Computed values

Sr2FeAuO6 in R-3, (11-20) surface, 8.4 Å film by r²SCAN (remark: not the ground state) -> magnetic moment per atom 0.30 μB/atom
WMn₂Si(110) surface in No. 225, 10.1 Å film by HSE06 -> magnetic moment per atom 0.46 μB/atom
Mn₃Co₄Ga(100) surface in No. 139, 9.9 Å film by PBEsol -> magnetic moment per atom 1.51 μB/atom
Hf2CrIr in P4/mmm by PBEsol -> magnetic moment per atom 0.21 μB/atom
TaMn(110) surface in No. 221, 8.6 Å film by HISS -> magnetic moment per atom 0.52 μB/atom
FePdNi(100) surface in No. 107, 5.2 Å film by r²SCAN -> magnetic moment per atom 1.44 μB/atom
PuCl₃ in No. 176 by HSE06 -> magnetic moment per atom 1.25 μB/atom
Nb₅Mo₄Co(110) surface in No. 123, 6.8 Å film by HSE06 -> magnetic moment per atom 0.14 μB/atom
KMnF₃, (100) thin film, about 9 Å thick, with H for the outermost F by HSE12 -> magnetic moment per atom 1.00 μB/atom
FeCo₄Sb₄ in No. 87 by r²SCAN -> magnetic moment per atom 0.72 μB/atom
L12 Mn₃Sb in No. 221 by r²SCAN -> magnetic moment per atom 2.84 μB/atom
GdPdSb, (10-10) film, about 8 Å thick, with Au for the outermost Pd by r²SCAN -> magnetic moment per atom 2.45 μB/atom